Calculated properties

r²SCAN gives a Ga atom (neighbours O at 1.83, 1.84 and 1.85 Å; H at 1.60 Å; nearest metal Ga at 3.10 Å; 1.6 Å from the defect) at an O vacancy holding two H (charge +2; as one H on metal and a hydroxyl; the missing O was bonded to 2 In and 1 Ga; nearest metals Ga at 1.8 Å, In at 2.2 Å, In at 2.4 Å, Ga at 3.4 Å and Zn at 3.5 Å) in amorphous 3:1:2 indium-gallium-zinc oxide (remark: not checked against measurements; a learned potential made the glass; without the cell's charged background, about 0.2 eV higher per unit of positive charge; with the core hole its sign may differ) an initial-state Ga 1s binding-energy shift (relative to its element's mean in the defect-free film) of 0.64 eV and an initial-state Ga 1s binding-energy shift (relative to the same atom without the defect) of 0.56 eV.
r²SCAN gives a Ga atom (with a share of the trapped electrons; neighbours O at 1.86, 1.94, 1.94 and 2.12 Å; nearest metal Ga at 2.54 Å; 1.7 Å from the defect) at an O vacancy (charge 0; the missing O was bonded to 3 Ga; nearest metals Ga at 1.5 Å, Ga at 1.7 Å, Ga at 2.0 Å, Ga at 2.8 Å and Ga at 3.1 Å) in am-Ga₂O₃ (remark: not checked against measurements; a learned potential made the glass; with the core hole its sign may differ) an initial-state Ga 1s binding-energy shift (relative to its element's mean in the defect-free film) of 0.37 eV and an initial-state Ga 1s binding-energy shift (relative to the same atom without the defect) of 0.28 eV.
r²SCAN predicts that a Ga atom (bonded to 4 O; 3.66 Å from the defect) at an O vacancy (charge +2; the missing O was bonded to 1 In, 2 Ga and 1 Zn; nearest metals Ga at 2.1 Å, Ga at 2.2 Å, In at 2.5 Å, Zn at 2.8 Å and Ga at 3.7 Å) in low-density a-InGaZnO₄ model with ρ = 5.53 g·cm⁻³ (remark: not checked against measurements; a learned potential made the glass; without the cell's charged background, about 0.2 eV higher per unit of positive charge; with the core hole its sign may differ) has an initial-state Ga 1s binding-energy shift (relative to its element's mean in the defect-free film) of -0.03 eV and an initial-state Ga 1s binding-energy shift (relative to the same atom without the defect) of 0.02 eV.
r²SCAN gives a Ga atom (bonded to 4 O; 3.74 Å from the defect) at an O vacancy holding two H (charge 0; as two H on metals; the missing O was bonded to 1 In and 2 Ga; nearest metals Ga at 1.8 Å, In at 2.1 Å, Ga at 2.5 Å, Zn at 3.3 Å and Ga at 3.4 Å) in amorphous 2:3:1 indium-gallium-zinc oxide (remark: not checked against measurements; a learned potential made the glass; with the core hole its sign may differ) an initial-state Ga 1s binding-energy shift (relative to its element's mean in the defect-free film) of 0.19 eV and an initial-state Ga 1s binding-energy shift (relative to the same atom without the defect) of 0.00 eV.
r²SCAN predicts that a Ga atom (bonded to 4 O; 3.37 Å from the defect) at an O vacancy holding one H (charge -1; as H on metal; the missing O was bonded to 2 In and 2 Zn; nearest metals Zn at 2.0 Å, In at 2.3 Å, In at 2.4 Å, Ga at 2.5 Å and Zn at 2.6 Å) in amorphous 3:1:1 indium-gallium-zinc oxide (remark: not checked against measurements; a learned potential made the glass; it may ionize in a larger cell; metals trap two of the electrons, and in HSE06 such forms are almost never as stable as charge +1; without the cell's charged background, about 0.2 eV higher per unit of positive charge; with the core hole its sign may differ) has an initial-state Ga 1s binding-energy shift (relative to its element's mean in the defect-free film) of 0.04 eV and an initial-state Ga 1s binding-energy shift (relative to the same atom without the defect) of -0.05 eV.
r²SCAN gives a Ga atom (bonded to 4 O; 3.68 Å from the defect) at an O vacancy (charge +2; the missing O was bonded to 2 In and 1 Ga; nearest metals In at 2.2 Å, Ga at 2.7 Å, Zn at 2.7 Å, In at 2.7 Å and Zn at 3.0 Å) in amorphous 2:1:1 indium-gallium-zinc oxide (remark: not checked against measurements; a learned potential made the glass; without the cell's charged background, about 0.2 eV higher per unit of positive charge; with the core hole its sign may differ) an initial-state Ga 1s binding-energy shift (relative to its element's mean in the defect-free film) of 0.49 eV and an initial-state Ga 1s binding-energy shift (relative to the same atom without the defect) of 0.26 eV.
r²SCAN predicts that a Ga atom (bonded to 4 O; 2.86 Å from the defect) at interstitial H (charge -1; as a hydroxyl; nearest metals In at 2.6 Å, Ga at 2.6 Å, In at 2.6 Å, Ga at 2.9 Å and Ga at 3.3 Å) in amorphous 1:2:1 indium-gallium-zinc oxide (remark: not checked against measurements; a learned potential made the glass; metals trap two of the electrons, and in HSE06 such forms are almost never as stable as charge +1; includes a lasting rearrangement of the glass; without the cell's charged background, about 0.2 eV higher per unit of positive charge; with the core hole its sign may differ) has an initial-state Ga 1s binding-energy shift (relative to its element's mean in the defect-free film) of 0.38 eV and an initial-state Ga 1s binding-energy shift (relative to the same atom without the defect) of 0.12 eV.
r²SCAN gives a Ga atom (neighbours O at 1.83, 1.86, 1.86 and 1.89 Å; nearest metal Zn at 2.83 Å) in amorphous Ga-Zn oxide (Ga:Zn = 1:5) (defect-free, quenched sample 2) (remark: not checked against measurements; a learned potential made the glass) an initial-state Ga 1s binding-energy shift (relative to its element's mean in the defect-free film) of 0.11 eV.
r²SCAN predicts that a Ga atom (bonded to 4 O; to 5 O without the defect; 2.44 Å from the defect) at interstitial H (charge -1; as a hydroxyl; nearest metals Ga at 2.4 Å, Ga at 2.4 Å, Ga at 2.6 Å, In at 2.9 Å and In at 3.1 Å) in amorphous In-Ga oxide (In:Ga = 1:1) (remark: not checked against measurements; a learned potential made the glass; it may ionize in a larger cell; metals trap two of the electrons, and in HSE06 such forms are almost never as stable as charge +1; includes a lasting rearrangement of the glass; without the cell's charged background, about 0.2 eV higher per unit of positive charge; with the core hole its sign may differ) has an initial-state Ga 1s binding-energy shift (relative to its element's mean in the defect-free film) of 0.22 eV and an initial-state Ga 1s binding-energy shift (relative to the same atom without the defect) of 0.34 eV.
r²SCAN predicts that a Ga atom (bonded to 4 O; 2.72 Å from the defect) at interstitial H (charge +1; as a hydroxyl; nearest metals Ga at 2.3 Å, Zn at 2.4 Å, Ga at 2.7 Å, Zn at 2.9 Å and Ga at 3.6 Å) in amorphous 1:1:2 indium-gallium-zinc oxide (remark: not checked against measurements; a learned potential made the glass; without the cell's charged background, about 0.2 eV higher per unit of positive charge; with the core hole its sign may differ) has an initial-state Ga 1s binding-energy shift (relative to its element's mean in the defect-free film) of 0.10 eV and an initial-state Ga 1s binding-energy shift (relative to the same atom without the defect) of 0.06 eV.
r²SCAN gives a Ga atom (bonded to 4 O; 2.73 Å from the defect) at an O vacancy holding two H (charge 0; as two H on metals; the missing O was bonded to 2 In and 1 Zn; nearest metals In at 2.1 Å, In at 2.1 Å, Zn at 2.2 Å, In at 3.2 Å and Zn at 3.2 Å) in amorphous In-Ga-Zn oxide (In:Ga:Zn = 5:1:3) (remark: not checked against measurements; a learned potential made the glass; with the core hole its sign may differ) an initial-state Ga 1s binding-energy shift (relative to its element's mean in the defect-free film) of -0.04 eV and an initial-state Ga 1s binding-energy shift (relative to the same atom without the defect) of 0.14 eV.
r²SCAN predicts that a Ga atom (bonded to 4 O; 3.60 Å from the defect) at an O vacancy holding two H (charge 0; as two H on metals; the missing O was bonded to 4 Ga; nearest metals Ga at 1.6 Å, Ga at 2.1 Å, Ga at 2.3 Å, Ga at 2.3 Å and Ga at 3.2 Å) in a-In-Ga-O (cation ratio In:Ga = 1:2) (remark: not checked against measurements; a learned potential made the glass; with the core hole its sign may differ) has an initial-state Ga 1s binding-energy shift (relative to its element's mean in the defect-free film) of 0.40 eV and an initial-state Ga 1s binding-energy shift (relative to the same atom without the defect) of 0.28 eV.